DFT results

PET-OMat-S (machine-learned potential) run on La4Zr3ScBi2Sb2 (C2) finished: formation energy = -0.71 eV per atom